{"formula": "Zr3TiTe8", "sg": "R-3m", "xc": "rVV10", "remark": "doubtful", "DOS within ~0.4 eV of EF [states/eV per atom]": 0.402}
{"formula": "La2ZnO4", "sg": "C2/m", "xc": "r2SCAN0+SOC", "theoretical widest band gap in the vicinity of the Fermi level [eV]": 5.624, "theoretical occupied-unoccupied gap [eV]": 5.624}
{"formula": "Sc3TiIr4", "sg": "P4/mmm", "xc": "HISS", "theoretical energy gap [eV]": 0.00}
{"formula": "Sr4SbTe2Cl", "sg": "I4/mmm", "case": "(100) surface, 9.8 Å film", "xc": "PBEsol", "surface energy σ [J m-2]": 0.35}
{"formula": "Mg4Ni2PdCu", "sg": "C2/m", "xc": "HSE12", "theoretical energy gap [eV]": 0.00}
{"formula": "MnFe3Ni", "sg": "Fmm2", "xc": "PBEsol", "DOS within ~0.4 eV of EF [states/eV per atom]": 1.234, "spin polarization around the Fermi energy [%]": 16.16, "maximum local spin moment [μB]": 2.309}
{"formula": "Fe12Ga3Ge", "sg": "Imm2", "xc": "PET-OMat-S (machine-learned potential)", "GH [GPa]": 60.83, "VRH Young's modulus [GPa]": 156.0, "highest Γ-point phonon frequency of the simulation cell [cm^-1]": 283.4, "ΔH_mix relative to Fe3Ge (P63/mmc) and Fe3Ga (P63/mmc) [meV/atom]": -2.182, "VRH Poisson's ratio": 0.282, "aggregate compressional wave velocity VP [km/s]": 4.958}
{"formula": "Mg2InBi", "sg": "Pmmn", "xc": "PBEsol+D3(BJ)", "remark": "doubtful", "DOS within ~0.2 eV of EF [states/eV per atom]": 0.420}
{"formula": "CoPTe", "sg": "P21/c", "xc": "PBEsol", "lattice parameter a [Å]": 5.998, "cell length b [Å]": 5.770, "cell length c [Å]": 5.960, "calculated density [g/cm³]": 7.274, "mean distance to the closest neighbouring atom [Å]": 2.314, "β (conventional cell) [degrees]": 105.7}
{"formula": "Hg2Zn3S4Se", "sg": "I-4m2", "case": "(100) surface, 7.9 Å film", "xc": "LDA", "electron affinity [eV]": 4.45}
{"formula": "TaSi2", "sg": "P3212", "case": "Co-for-Ta substitution, sublattice concentration 1/9", "xc": "PBEsol", "substitutional energy [eV]": 1.90}
{"formula": "LaPd2Ga", "sg": "R-3m", "case": "Zn substituting for Ga, 1 in 8", "xc": "HSE06", "substitutional energy [eV]": 0.41}
{"formula": "RuRh2Pt (110)", "sg": "P4mm", "case": "7.6 Å thick layer", "xc": "MACE-MPA-0 (machine-learned potential)", "surface energy σ [J m-2]": 2.39}
{"formula": "β-LiFePO4", "case": "Cr-for-Fe substitution, sublattice concentration 1/4", "xc": "HSE06", "substitutional energy [eV]": -0.43}
{"formula": "Ga2Al4N5P", "sg": "P3m1", "case": "neutral Al-site vacancy (site 3 of 4), calculated in a cell of 36 atoms", "xc": "BLYP", "DOS within ~0.4 eV of EF [states/eV per atom]": 0.163}
{"formula": "HfZr3Se6Te2", "sg": "P3m1", "xc": "r2SCAN+D3(BJ)+SOC", "DOS within ~0.4 eV of EF [states/eV per atom]": 0.169}